Simulation summary

We ran HSE06 on r2SCAN geometries on an O atom (bonded to 2 Ga and 1 Zn at 1.86 to 1.89 Å) in amorphous Ga-Zn oxide (Ga:Zn = 5:1) (defect-free, quenched sample 5) (remark: such values missed their lab check; a learned potential made the glass) and found that its ¹⁷O NMR quadrupolar coupling parameter C_Q is 5.34 MHz. We ran HSE06 on r2SCAN geometries on an O atom (bonded to 1 Ga and 2 Zn; 3.79 Å from the defect) at interstitial H (charge -1; as a hydroxyl; nearest metals Ga at 2.2 Å, Ga at 2.5 Å, Zn at 2.6 Å, Zn at 2.6 Å and Zn at 2.9 Å) in a-Ga-Zn-O (cation ratio Ga:Zn = 1:5) (remark: such values missed their lab check; a learned potential made the glass; it may ionize in a larger cell; metals trap two of the electrons, and in HSE06 such forms are almost never as stable as charge +1) and found that its ¹⁷O NMR quadrupolar coupling parameter C_Q is -4.96 MHz. We ran HSE06 on r2SCAN geometries on an O atom (bonded to 3 Ga at 1.82 to 1.92 Å) (the lower in coupling of 2 such) in amorphous In-Ga oxide (In:Ga = 1:5) (defect-free, quenched sample 8) (remark: such values missed their lab check; a learned potential made the glass) and found that its ¹⁷O NMR quadrupolar coupling parameter C_Q is 5.08 MHz. When an O atom (bonded to 1 In and 3 Zn; 3.44 Å from the defect) at an O vacancy (charge 0; the missing O was bonded to 2 In and 1 Zn; nearest metals In at 2.0 Å, In at 2.1 Å, Zn at 2.6 Å, Zn at 2.8 Å and Zn at 3.4 Å) in a-In-Zn-O (cation ratio In:Zn = 1:3) is calculated with r2SCAN meta-GGA (remark: such values missed their lab check; a learned potential made the glass; it may ionize in a larger cell), the ¹⁷O NMR quadrupolar coupling parameter C_Q is 2.36 MHz and the EFG asymmetry parameter η is 0.85. When an O atom (bonded to 1 In and 3 Zn; to 1 In and 2 Zn without the defect; 2.28 Å from the defect) at interstitial H (charge -1; as H on metal; nearest metals Zn at 1.6 Å, In at 1.9 Å, Zn at 2.1 Å, Zn at 2.6 Å and Zn at 3.2 Å) in a-In-Zn-O (cation ratio In:Zn = 1:2) is calculated with LAK on r2SCAN geometries (remark: such values missed their lab check; a learned potential made the glass; usually not the lowest form at this charge), the ¹⁷O NMR quadrupolar coupling parameter C_Q is 3.58 MHz. We ran r2SCAN meta-GGA on an O atom (bonded to 1 In, 2 Ga and 1 Zn; 2.72 Å from the defect) at interstitial H (charge -1; as H on metal; nearest metals In at 1.9 Å, In at 2.0 Å, Ga at 3.0 Å, Ga at 3.2 Å and In at 3.4 Å) in a-InGaZnO (In:Ga:Zn = 2:3:1) (remark: such values missed their lab check; a learned potential made the glass; the structure isn't a minimum in HSE06; usually not the lowest form at this charge; the sign means little, as η is near 1) and found that its ¹⁷O NMR quadrupolar coupling parameter C_Q is -2.82 MHz and its EFG asymmetry parameter η is 0.94. When an O atom (bonded to 2 In and 1 Ga at 1.82 to 2.15 Å) in amorphous In-Ga oxide (In:Ga = 1:2) (defect-free, quenched sample 6) is calculated with r2SCAN meta-GGA (remark: such values missed their lab check; a learned potential made the glass), the ¹⁷O NMR quadrupolar coupling parameter C_Q is 5.21 MHz and the EFG asymmetry parameter η is 0.04. We ran LAK on r2SCAN geometries on an O atom (bonded to 4 In; 2.54 Å from the defect) at an O vacancy (charge 0; the missing O was bonded to 3 In and 1 Ga; nearest metals Ga at 1.6 Å, In at 2.1 Å, In at 2.3 Å, In at 2.6 Å and In at 3.2 Å) in amorphous In-Ga oxide (In:Ga = 1:1) (remark: such values missed their lab check; a learned potential made the glass) and found that its ¹⁷O NMR quadrupolar coupling parameter C_Q is -1.72 MHz.